formula & space group & case & theory & result \\
\hline
CaMn4O8 & R-3m, rhombohedral & - & WC & electronic density of states near the Fermi level (within about 0.4 eV) 0.382 states/eV per atom; spin polarization near E_F -98.30 %; maximum site-projected spin moment 2.354 μ_B \\
Pd2TeSe & P-6m2, hexagonal & P = 2 GPa & DFT-PBEsol & electronic density of states near the Fermi level (within about 0.4 eV) 0.719 states/eV per atom \\
Nb3WO8 & P2/m, monoclinic & ε_biax = +2% in the (001) plane, all other strains zero & PW91 & electronic density of states near the Fermi level (within about 0.4 eV) 0.474 states/eV per atom \\
ReMoO6 & P2_1/m, monoclinic & - & DFT (r2SCAN) & electronic density of states near the Fermi level (within about 0.4 eV) 0.175 states/eV per atom \\